cubic Y<sub>2</sub>O<sub>3</sub> (space group Ia-3), point defect V<sub>O</sub>, charge +1, spin 1/2, about C1 symmetry, nucleus: O with 4 Y at 2.17 to 2.35 Å, 6.23 Å from the atom with the most spin
functional: DD-PBE0 on HSE06 geometries
a<sub>iso</sub>(¹⁷O): -7.92 MHz
axial component of the ¹⁷O hyperfine tensor, (A∥ − A<sub>iso</sub>)/2: -1.31 MHz
electric quadrupole interaction constant eQV_zz/h of O-17: -0.81 MHz
Voronoi spin population of the atom: 0.009 electrons

gas-phase reaction Al(N(CH3)2)I2 → AlHI2 + CH3NCH2
functional: r2SCAN-D4//PBE0-D3(BJ)
remark: the same calculation in ωB97M-V missed its lab check on main-group barriers; the saddle lies below the separated products
activation enthalpy of an individual reaction step at 298 K: 149.2 kJ mol⁻¹

amorphous phase of In-Ga-Zn-O with 4:1:1 cation stoichiometry, In atom (bonded to 5 O at 2.09 to 2.20 Å), pristine structure from quench run 4
functional: HSE06 on r2SCAN geometries
remark: such values missed their lab check, which had only other elements; a learned potential made the glass
¹¹⁵In nuclear quadrupole coupling constant (C_Q): 326 MHz

the aqueous equilibrium [MoO(OH)3(H2O)] + NH3 ⇌ [MoO(NH3)(OH)3(H2O)]
functional: ωB97M-V/C-PCM//B3LYP-D4 with no outer waters
remark: not checked against measurements, and ωB97M-V/SMD's mean absolute error on binding constants is 8.1 log units
logarithmic equilibrium constant log K at 25 °C: 4.4

reaction MoI* → Mo* + I* on Mo/N-terminated β-Mo2N(001)
functional: harmonic transition-state theory on r2SCAN+rVV10//rev-vdW-DF2
remark: the same calculation in rev-vdW-DF2 missed its lab check on barriers
log10 of the rate constant of the forward reaction in s⁻¹ at 200 °C: 10.8
log10 of the rate constant of the forward reaction in s⁻¹ at 300 °C: 11.1
log10 of the rate constant of the forward reaction in s⁻¹ at 400 °C: 11.3
log10 of the reverse rate coefficient in s⁻¹ per surface site at 300 °C, for unit coverages of the reacting species: 10.6

the reaction CH3C* → CH3* + C* on Mo(110)
functional: rev-vdW-DF2
transition-state C–C bond length for the bond being broken: 2.05 Å
magnitude of the TS imaginary frequency with the slab atoms held fixed: 451 cm-1
transition-state net Bader charge of the adsorbate: -1.29 e
ΔE<sub>ZPE</sub>‡ for the forward reaction: -0.09 eV

AlF<sub>2</sub>I on Al-terminated Al<sub>3</sub>Ta(110)
functional: detailed balance with unit sticking on r2SCAN+rVV10//rev-vdW-DF2
remark: the same calculation in rev-vdW-DF2 missed its lab check on binding energies
log₁₀ of the desorption rate coefficient in s⁻¹ at 200 °C: -11.3
log₁₀ of the desorption rate coefficient in s⁻¹ at 300 °C: -6.3
log₁₀ of the desorption rate coefficient in s⁻¹ at 400 °C: -2.8

Ni/Si-terminated NiSi(111) with one Ni atom 4.0 Å below the surface replaced by F, lattice parameters b < a < c, F moves off the lattice site on relaxation
functional: RPBE on rescaled rev-vdW-DF2 geometries
remark: the same calculation in rev-vdW-DF2 missed its lab check on pure metals
substitution energy with F referenced to HF(g) − ½ H<sub>2</sub>(g) and Ni to ferromagnetic bulk Ni: 3.47 eV